{"compound": "monoclinic NaOH (sodium hydroxide)", "space_group": "P21/m", "system": "(11-1) face, O-terminated, with NaH beneath", "method": "r2SCAN+rVV10", "empty surface states below conduction bottom [eV]": 1.07, "tensile surface stress averaged over directions [N/m]": 0.8}
{"compound": "(01-1)-oriented triclinic Cu2Na2Si4O11 surface", "space_group": "P-1", "system": "Cu-terminated, with NaO beneath", "method": "r2SCAN", "empty surface states below conduction bottom [eV]": 0.61, "tensile surface stress averaged over directions [N/m]": -0.9}
{"compound": "ScInO3", "space_group": "Pnma", "system": "(100) surface, ending in 2 O over O", "method": "r2SCAN", "empty surface states below conduction bottom [eV]": 1.30, "tensile surface stress averaged over directions [N/m]": 1.5}
{"compound": "(101)-oriented tetragonal Mn2Rb3Cl7 surface", "space_group": "I4/mmm", "system": "terminated by a half-occupied layer of Rb, with Cl, Rb and Cl beneath", "method": "r2SCAN+U+rVV10", "empty surface states below conduction bottom [eV]": 0.16, "tensile surface stress averaged over directions [N/m]": 0.2}
{"compound": "Sr2Ga2S5", "space_group": "Pbca", "system": "(001) surface, ending in half a plane of Sr over half a plane of Sr and S", "method": "r2SCAN", "empty surface states below conduction bottom [eV]": 0.19, "tensile surface stress averaged over directions [N/m]": 0.0}
{"compound": "anapaite (Ca2Fe(PO4)2·4H2O)", "system": "(100) face, O-terminated, with H beneath", "method": "r2SCAN+U", "empty surface states below conduction bottom [eV]": 0.12, "tensile surface stress averaged over directions [N/m]": 0.9}
{"compound": "(100)-oriented monoclinic Ga2Ca3N4 surface", "space_group": "C2/c", "system": "terminated by a half-occupied layer of Ca, with CaN beneath", "method": "r2SCAN", "empty surface states below conduction bottom [eV]": 1.74, "tensile surface stress averaged over directions [N/m]": 1.6}
{"compound": "(101)-oriented orthorhombic Fe3Tl2S4 surface", "space_group": "Ibam", "system": "S-terminated, with S beneath", "method": "r2SCAN", "empty surface states below conduction bottom [eV]": 0.23, "tensile surface stress averaged over directions [N/m]": 0.2}